compound  symmetry  system  theory  result
Ta3Mo2C5  Immm  -  revPBE  density of states N(E) averaged over approximately EF ± 0.4 eV 0.463 states/eV per atom
CoNiSi₄  P4/nmm  -  LDA  lattice parameter along the a axis 3.755 Å; lattice constant c 10.61 Å
Al₂As₃Ga (100) surface  Imm2  10.2 Å film  GGA-PBE  EA 4.36 eV
Au3Cu  Cmmm  Pt substituting for Cu, 25% Pt  optB86b-vdW  density of states N(E) averaged over approximately EF ± 0.4 eV 0.303 states/eV per atom
CaF2-type CoSi₂ (110) surface  -  5.6 Å film  GGA-PBE  density of states N(E) averaged over approximately EF ± 0.2 eV 0.495 states/eV per atom
CN₂Ta₃ (010) surface  Amm2  9.0 Å film  r²SCAN  density of states N(E) averaged over approximately EF ± 0.2 eV 0.461 states/eV per atom
rock-salt LuS  Fm-3m  Ti substituting for Lu, 1 in 16  GGA-PBEsol  lattice parameter along the a axis 5.288 Å; mean distance between the dopant and its 6 nearest neighbours 2.582 Å; ΔV/V (per-atom volumes) -1.069 %
O₆Pb₂SnTi  Amm2  neutral O vacancy (site 2 of 5), 30-atom cell, from the pure elements  MACE-MPA-0+D3(BJ) (machine-learned potential)  formation energy 3.24 eV